First-principles data

Ca impurity at the coincidence-matched Cu(111)/Ta(110) (bcc) heterointerface, one solute per 0.78 nm² of interface, lattice-matched at 14:10 surface cells with a 10.2° twist, mismatch strain of 3.1% and -2.7% taken up by Ta by r2SCAN (remark: this method missed its lab check; an idealized interface, with no sites tried inside the Ta; the conductor would break within itself first) => solute-induced change in the work of separation per solute atom in the Rice-Wang model, solute on the Ta side after fracture (negative = embrittling) -2.00 eV, change in work of separation per unit area (solute on the Ta fracture surface) -0.41 J/m^2
Ta substituting for Si at the (211) twin boundary in C11b MoSi2, one solute atom per 0.85 nm² by RPBE (remark: not checked against measurements) => Rice-Wang change in work of separation per solute atom, solute left in its as-cleaved position (negative if embrittling) 1.26 eV
C substituting for Si at the coincidence interface of C54 TiSi2(001) with N-terminated TiN(111), one solute atom per 1.38 nm², matched at 7:19 surface cells, rotated by 4.2°, TiN strained by -3.1% and -3.6%, with a the shortest axis and c the longest by PBEsol (remark: the same calculation in r2SCAN missed its lab check; an idealized interface, with no sites tried inside the TiN; the conductor would break within itself first; the fracture surfaces are metastable) => solute-induced change in the work of separation per solute atom in the Rice-Wang model, solute on the TiSi2 side after fracture (negative = embrittling) -0.87 eV
Cl replacing Si at the coincidence-lattice interface between Si-terminated NiSi2(111) and Ta-terminated TaN(0001) in the WC structure, 1 solute per 0.88 nm², 7:12 surface unit cell match, twist angle 10.9°, TaN strain -1% and -1% by r2SCAN (remark: this method missed its lab check; an idealized interface, with no sites tried inside the TaN; the host has moments that may be an artifact; the conductor would break within itself first) => solute-induced change in the work of separation per solute atom in the Rice-Wang model, solute on the NiSi2 side after fracture (negative = embrittling) -1.96 eV, change in ideal work of separation per unit area on solute segregation, solute remaining on the NiSi2 surface -0.36 J/m^2
Zr at the Σ3 (112)[1-10] symmetric tilt grain boundary in fcc Al, one solute atom per 0.78 nm² by RPBE (remark: only its sign in r2SCAN was checked against measurements; may depend on the cell's size) => change in Griffith work of interfacial separation per solute atom (Rice-Wang, negative if embrittling), solute at the energetically preferred site on either fracture surface 0.69 eV
Sn at the Rh Σ3 (111)[1-10] symmetric tilt GB (fcc), solute concentration at the boundary of 1 atom/0.75 nm² by PBEsol (remark: only its sign in r2SCAN was checked against measurements) => change in Griffith work of interfacial separation per solute atom (Rice-Wang, negative if embrittling), solute at the energetically preferred site on either fracture surface -1.41 eV
B at the Σ5 (001) twist grain boundary in fcc Cu, one solute atom per 0.64 nm² by r2SCAN (remark: only its sign was checked against measurements) => change in Griffith work of interfacial separation per solute atom (Rice-Wang, negative if embrittling), solute at the energetically preferred site on either fracture surface 0.65 eV, W_sep(segregated) − W_sep(clean), solute at the lowest-energy site on either fracture surface 0.16 J/m^2
Sn_Al at the Σ3 (111)[1-10] STGB in CsCl-type RhAl, solute concentration at the boundary of 1 atom/0.61 nm² by PBEsol (remark: not checked against measurements; the fracture surfaces are metastable) => change in Griffith work of interfacial separation per solute atom (Rice-Wang, negative if embrittling), solute at the energetically preferred site on either fracture surface -2.00 eV
Cr solute at the Σ19 (116)/[1-10] symmetrical tilt grain boundary of bcc Mo, solute concentration at the boundary of 1 atom/0.61 nm² by r2SCAN (remark: only its sign was checked against measurements) => Rice-Wang change in work of separation per solute atom, solute left in its as-cleaved position (negative if embrittling) 0.14 eV, change in ideal work of separation per area, solute remaining where cleavage leaves it 0.04 J/m^2
Mg at the Ir Σ3 (111)[1-10] symmetric tilt GB (fcc), solute concentration at the boundary of 1 atom/0.77 nm² by RPBE (remark: only its sign in r2SCAN was checked against measurements) => change in Griffith work of interfacial separation per solute atom (Rice-Wang, negative if embrittling), solute at the energetically preferred site on either fracture surface -0.47 eV
Ga at the Σ7 (21-30)[0001] symmetric tilt grain boundary in hcp Ru, one solute atom per 0.61 nm² by RPBE (remark: only its sign in r2SCAN was checked against measurements; the host has moments that may be an artifact) => change in Griffith work of interfacial separation per solute atom (Rice-Wang, negative if embrittling), solute at the energetically preferred site on either fracture surface -1.11 eV
S_Si at the coincidence interface of tetragonal MoSi2(110) with α-quartz SiO2(0001) terminated by O, 1 solute per 1.59 nm², 9:7 surface unit cell match, twist angle 19°, SiO2 strain 4.4% and 4% by r2SCAN (remark: this method missed its lab check; an idealized interface, with no sites tried inside the SiO2; the partner has distorted; the conductor would break within itself first; the fracture surfaces are metastable; the bare oxygen-rich face may have a lower form) => solute-induced change in the work of separation per solute atom in the Rice-Wang model, solute on the MoSi2 side after fracture (negative = embrittling) -1.46 eV, change in ideal work of separation per unit area on solute segregation, solute remaining on the MoSi2 surface -0.15 J/m^2
Mg_Ti at the (113) twin boundary in C54 TiSi2, 1 solute atom per 0.72 nm², axes chosen with a < b < c by r2SCAN (remark: not checked against measurements; the fracture surfaces are metastable) => change in Griffith work of interfacial separation per solute atom (Rice-Wang, negative if embrittling), solute at the energetically preferred site on either fracture surface -1.40 eV, W_sep(segregated) − W_sep(clean), solute at the lowest-energy site on either fracture surface -0.31 J/m^2, free surface segregation energy E_seg (bulk TiSi2 substitutional reference, solute in its lowest-energy site on either fracture surface, exothermic negative) -2.76 eV
Ag at the Mo(110)/TiN(111) coincidence interface with N-terminated TiN, 1 solute per 0.98 nm², 14:13 surface unit cell match, twist angle 0.8°, TiN strain 0.2% and -2.7% by r2SCAN (remark: this method missed its lab check; an idealized interface, with no sites tried inside the TiN; the fracture surfaces are metastable) => solute-induced change in the work of separation per solute atom in the Rice-Wang model, solute on the Mo side after fracture (negative = embrittling) -1.84 eV, change in work of separation per unit area (solute on the Mo fracture surface) -0.30 J/m^2
N segregated at the Σ5 (210)[001] symmetric tilt grain boundary in fcc Au, solute concentration at the boundary of 1 atom/0.76 nm² by PBEsol (remark: only its sign in r2SCAN was checked against measurements) => change in Griffith work of interfacial separation per solute atom (Rice-Wang, negative if embrittling), solute at the energetically preferred site on either fracture surface -0.80 eV